First-principles data

Within r2SCAN + transition-state theory, H at an interstitial site in low-density amorphous InGaZnO₄, ρ = 4.75 g cm⁻³ (168-atom sample no. 5) (remark: a learned potential made the glass; the activation energy is too high, to judge by measurements) is found to have a log10 of the defect's diffusivity in cm²/s (charge +1, at 100 °C) of -20.1, a log10 of the defect's diffusivity in cm²/s (charge +1, at 200 °C) of -16.1, a log10 of the defect's diffusivity in cm²/s (charge +1, at 300 °C) of -13.5 and a log10 of the defect's diffusivity in cm²/s (charge +1, at 400 °C) of -11.7.